formula & symmetry & case & functional & remark & result \\
\hline
diamond cubic elemental silicon & - & defect pair of a substitutional Pt impurity and an interstitial H atom (Pt(Si)–Hᵢ), charge 0, Cs symmetry, local vibrational mode: the highest of 3, mainly a stretch of Pt-H & r²SCAN & - & fractional contribution of the defect's hydrogen atom to the kinetic energy of the mode 1; displacement angle θ relative to ⟨111⟩ (defect H) 4 ° \\
monoclinic hafnium(IV) oxide & - & defect pair of C on the O site and W on the Hf site (C(O)–W(Hf)), charge 0, at a 3-fold site of O, C1 symmetry, local vibrational mode: the only one, mainly a stretch of W-C & r²SCAN & - & fractional contribution of the defect's carbon atom to the kinetic energy of the mode 0.94; kinetic energy fraction of the mode localized on a W neighbor at 1.77 Å from the defect C 0.03 \\
4H-SiC & P63mc & C on Si's site next to interstitial H, 4H polytype, charge 0, Cs symmetry, local vibrational mode: the 4th highest of 5, mostly of atoms other than the defect's H and C, in a phonon gap & r²SCAN & - & max. E_kin(atom)/E_kin(mode) among the 3 C atoms at 1.58 Å from the defect C 0.57; fractional contribution of the defect's carbon atom to the kinetic energy of the mode 0.05; weight in the mode's kinetic energy distribution (KED) of a single C at 1.58 Å from the defect C, 2nd highest of 3 such atoms 0.04; mode kinetic energy fraction on the 3rd largest contributor of the 3 C neighbours 1.58 Å from the defect's C 0.03 \\
α-quartz SiO2 & P3221 & P on Si's site next to a vacancy of O, charge +1, C1 symmetry, local vibrational mode: the only one, mainly a stretch of O-P, in a phonon gap & r²SCAN & - & mode kinetic energy fraction on O at 1.56 Å from the defect P atom (higher value of 2 such neighbors) 0.45; fractional contribution of the defect's phosphorus atom to the kinetic energy of the mode 0.20; kinetic energy distribution (KED) fraction for the more weakly contributing of 2 O atoms located 1.56 Å from the defect P 0.08; fractional contribution to the mode kinetic energy from an O atom in the neighbourhood of the defect 0.07 \\
β-trisilicon tetranitride & #176 & defect pair of P on the Si site and a Si-site vacancy (P(Si)–V(Si)), charge -3, Cs symmetry, local vibrational mode: the 3rd highest of 3 found about its light atoms, mostly of atoms other than the defect's P, in a phonon gap & r²SCAN & further local modes may be missing; may lie within the host's longitudinal optical band & fraction of the mode's kinetic energy on an N atom 1.72 Å from the defect's P (largest fraction among 3 such atoms) 0.46; kinetic energy distribution (KED) fraction for the 2nd most contributing of 3 N atoms located 1.72 Å from the defect P 0.11; fractional contribution of the defect's phosphorus atom to the kinetic energy of the mode 0.07; fraction of the mode's kinetic energy on an N atom 1.72 Å from the defect's P (3rd largest fraction among 3 such atoms) 0.05 \\
wurtzite GaN & P63mc & Cd on Ga's site next to interstitial H, charge 0, Cs symmetry, local vibrational mode: the 3rd highest of 4, a bend or wag of H across its bond to N & r²SCAN & - & fractional contribution of the defect's hydrogen atom to the kinetic energy of the mode 0.96; inclination to the c axis of the motion of the hydrogen atom in the defect 86 ° \\
HfZrO4 & Pc & Sc on Hf's site next to interstitial H, polar orthorhombic phase, Hf and Zr in alternate (001) planes, charge -2, C1 symmetry, local vibrational mode: the 3rd highest of 3 & r²SCAN & - & fractional contribution of the defect's hydrogen atom to the kinetic energy of the mode 0.90; squared amplitude of the normalised mass-weighted eigenvector on one O atom at a distance of 2.18 Å from the defect H 0.04; squared amplitude of the normalised mass-weighted eigenvector on one O atom at a distance of 2.29 Å from the defect H 0.02 \\
monoclinic zirconium(IV) oxide & - & defect pair of N on the O site and an interstitial H atom (N(O)–Hᵢ), charge +2, at a 3-fold site of O, C1 symmetry, local vibrational mode: the highest of 3, mainly a stretch of N-H & r²SCAN & - & fractional contribution of the defect's hydrogen atom to the kinetic energy of the mode 0.93; fractional contribution of the defect's nitrogen atom to the kinetic energy of the mode 0.07 \\